DFT results

monoclinic HfSi2N4 (space group P21/m); optB88-vdW; formation energy: -1.31 eV/atom
monoclinic Ti2Nb2Se5Te3 (space group Pm); SevenNet-0 (machine-learned potential) (remark: doubtful: it includes the strain energy of another functional's geometry); formation energy: -0.85 eV/atom
orthorhombic CoPtGeSi (space group Pmn21); LDA; formation energy: -0.49 eV/atom
Mn3S4 (space group Fd-3m); PBE (remark: not the ground state); formation energy: -0.53 eV/atom
trigonal PdPtSbPb (space group P3m1); PET-MAD-S 1.6 (machine-learned potential); formation energy: -0.38 eV/atom
trigonal Mg3STe2 (space group P3m1); PET-OMAD-S+D3(BJ) (machine-learned potential); formation energy: -0.95 eV/atom
trigonal GaIn2N3 (space group P3m1); PBEsol; formation energy: -0.12 eV/atom
orthorhombic Pb2Cs2Cl3Br3 (space group Pmm2); r²SCAN; formation energy: -1.68 eV/atom
orthorhombic ordered Zr0.25Ti0.75O2 (space group C222); PBEsol; formation energy: -3.23 eV/atom
orthorhombic Mo2ZrHfN4 (space group Pmm2); SevenNet-0 (machine-learned potential); formation energy: -0.95 eV/atom
Li6MgCl8 (space group Fm-3m); SevenNet-0 (machine-learned potential); formation energy: -1.89 eV/atom
pyrochroite H2MnO2; rev-vdW-DF2 (remark: not the ground state); formation energy: -1.15 eV/atom [experiment: formation enthalpy -695 kJ/mol (298 K)]
orthorhombic HfSc2MgO6 (space group Imm2); LAK (remark: doubtful: it includes the strain energy of another functional's geometry); formation energy: -3.55 eV/atom
tetragonal AlYN2 (space group I41/amd); PBEsol; formation energy: -1.37 eV/atom
tetragonal Al3NiRu4Ti2 (space group P4mm); PBEsol; formation energy: -0.69 eV/atom
TaNb (space group P4/nmm), P4/nmm order with 25% unlike pairs; PET-OMat-S (machine-learned potential); formation energy: 0.00 eV/atom
HfGeSi4Sb8 (space group I-4); PBEsol; formation energy: 0.24 eV/atom
orthorhombic Ti3TaSi8 (space group Pmm2); RPBE; formation energy: -0.46 eV/atom
orthorhombic ZrSi2O6 (space group C222); PBEsol; formation energy: -2.96 eV/atom
hexagonal Ni2NBr (space group P-6m2); PBEsol; formation energy: 0.42 eV/atom
trigonal NiCoPI (space group P3m1); PET-OMat-S (machine-learned potential); formation energy: 0.01 eV/atom
HfSiO4 (space group Pmma); PBE; formation energy: -3.04 eV/atom [experiment: HfSiO4 (hafnon (zircon structure), I41/amd): formation enthalpy -2050.6 kJ/mol (298 K, drop solution calorimetry)]
rhombohedral ordered HgSe0.25Te0.75 (space group R3m); MACE-MPA-0+D3(BJ) (machine-learned potential); formation energy: -0.11 eV/atom
orthorhombic CuNi3Co4 (space group Pmmm); PET-OMat-S (machine-learned potential); formation energy: 0.06 eV/atom
h-ScN (space group P63/mmc); PBEsol; formation energy: -2.19 eV/atom [experiment: ScN (Fm-3m): formation enthalpy -75 kcal/mol (298 K)]
rhombohedral Sn3Si4Ge7 (space group R3m), R3m configuration, 29% heteroatomic pairs; MACE-MPA-0 (machine-learned potential); formation energy: 0.08 eV/atom
orthorhombic MoTiSi4 (space group Amm2); PET-OMat-S (machine-learned potential); formation energy: -0.36 eV/atom
tetragonal Al5Cu3Ru2 (space group P4/mmm); PBEsol (remark: doubtful: it includes the strain energy of another functional's geometry); formation energy: -0.41 eV/atom
TaNbP2 (space group C2); PET-OMat-S (machine-learned potential); formation energy: -0.95 eV/atom
monoclinic Cu2NI (space group C2); TPSS (remark: doubtful: it includes the strain energy of another functional's geometry); formation energy: 0.50 eV/atom
tetragonal Zr2HfBa3O9 (space group P4/mmm); PBE; formation energy: -3.32 eV/atom
hexagonal PdCeCd (space group P-62m); PBEsol; formation energy: -0.52 eV/atom